amorphous 10:1:1 indium-gallium-zinc oxide, In atom (bonded to 5 O; to 6 O without the defect; 2.60 Å from the defect) at an O vacancy holding one H (charge +1; as H on metal; the missing O was bonded to 4 In; nearest metals In at 2.0 Å, In at 2.5 Å, In at 2.6 Å, In at 3.4 Å and In at 4.2 Å) | r2SCAN (remark: such values missed their lab check, which had only other elements; a learned potential made the glass) | C_Q (e²qQ/h) of ¹¹⁵In 215 MHz | EFG tensor asymmetry 0.05
HfO2/SiO2 on Si(001), Si atom (bonded to 4 O at 1.60 to 1.63 Å; 3.9 Å from the defect's centre; 1.7 Å into the amorphous SiO2 from the SiO2/HfO2 interface nearest the channel's upper face) at interstitial O (charge 0; 1.1 Å into the amorphous SiO2 from the Si/SiO2 interface at the channel's upper face) in a stack | r2SCAN ΔSCF on HSE06 geometries (remark: atoms' shifts narrowly missed their lab check; one small model of the interface; atoms move off their sites; the frozen core made Si's shifts 12% too large in test molecules) | ΔBE (Si 2p, same atom, with defect minus without) -0.05 eV
uncovered (111) face of rhodium, Cl atom (bonded to Si) of intact adsorbed SiMeCl3, coverage = 1.01/nm2 | r2SCAN+rVV10 (remark: at best metastable, as a reacted form is lower) | bond distance R(Cl–Si) 2.03 angstrom | height above the topmost non-hydrogen atom of the adsorbate-free surface 5.5 angstrom
platinum dialuminide (PtAl2) (space group Fm-3m), one excess C atom, on a Pt site, having kicked out the Pt atom | r2SCAN (remark: another form has nearly the same energy) | relaxation volume in a 192-site supercell -4.4 Å3 | d_min(defect–Al) 2.08 angstrom | net atomic charge of the C defect atom from Bader analysis -2.92 e
amorphous In-Ga oxide (In:Ga = 1:2), Ga atom (bonded to 4 O; 3.93 Å from the defect) at interstitial H (charge -1; as a hydroxyl; nearest metals Ga at 2.4 Å, Ga at 2.6 Å, In at 2.6 Å, Ga at 2.7 Å and In at 3.0 Å) | LAK on r2SCAN geometries (remark: such values missed their lab check; a learned potential made the glass; metals trap two of the electrons, and in HSE06 such forms are almost never as stable as charge +1) | C_Q (e²qQ/h) of ⁷¹Ga 19.1 MHz
HfOF2 in amorphous form, ligand transfer F* + SiCl2(CH3)2 → Cl* + SiFCl(CH3)2, which hands Cl to a top Hf atom (originally bonded to 6 F), 1.39 nm² surface cell | r2SCAN+rVV10 (remark: this method missed its lab check on barriers; one site of one small amorphous model; the barrier may be largely the molecule's release from another site) | activation energy Ea, referenced to the adsorbed state 0.98 eV | transition-state energy relative to the separated reactants 0.12 eV | reverse barrier from the adsorbed products 0.87 eV
As dangling bond backed by two Ga and one As, near the Al2O3/As-terminated GaAs(001) interface, 1.2 Å into the GaAs from interface 1, the upper As-terminated (001) face of GaAs against Al2O3, total charge 0, reaction: As• + HF → As-F + H | LC-ωPBE (remark: one path at one site in one model; the dangling bond's spin starts on another atom; an end point may not be fully relaxed; not checked against measurements) | reaction energy from isolated reactants to isolated products 1.14 eV
reaction AlH3(N(CH3)3)* → AlH2(N(CH3)3)* + H* on Al/Rh-terminated RhAl(110) precovered with 15.8 Al per nm², surface cell area 1.01 nm² | r2SCAN+rVV10//rev-vdW-DF2 (remark: the same calculation in rev-vdW-DF2 missed its lab check on clean surfaces' barriers; the barrier may be too high, as the path starts above the reactants' lowest state; the surface itself rearranges) | transition-state energy referenced to the vapor-phase reactant -0.65 eV | TS energy shift, covered minus clean surface, gas-referenced 2.90 eV